Calculated properties

r2SCAN meta-GGA predicts that Ba₂SrNbO₆ (C2/m, monoclinic) has a states at the Fermi level of 0.62 per eV per atom. r²SCAN+U gives PbRhPuO₆ (P3̄1c, trigonal) a sizes of spin moments (with spin-orbit coupling, Pu) of 1.38 μB.